First-principles data

Task: estimate the r²SCAN result for interstitial Co (Co_i) in gallium arsenide.
Answer: nearest-neighbour Co–Ga distance, charge state +1 2.52 Å